DFT results

1. zinc blende SiC, Ir-on-C substitution (Ir_C), defect charge +1, concentration 1e20 cm⁻³, carrier-phonon scattering not included: PBEsol (partly with r²SCAN force constants) + T-matrix and Boltzmann transport (remark: the same calculation in r2SCAN missed its lab check on dopants that give free carriers; the defect's scattering is probably a little low; from a small supercell, whose images affect the defect strongly) reduction in lattice thermal conductivity at 300 K 67 %, excess thermal resistivity at 300 K 4.3 m K/kW
2. Si-I, Au on a lattice site (Au_Si), defect charge -1, concentration 1e20 cm⁻³, carrier-phonon scattering not included: r²SCAN + T-matrix and Boltzmann transport (remark: this method missed its lab check on dopants that give free carriers; rough, as its electronic state depends on the k-points; sensitive to a small gap between the defect's levels) reduction in lattice thermal conductivity at 300 K 74 %, excess thermal resistivity at 300 K 17 m K/kW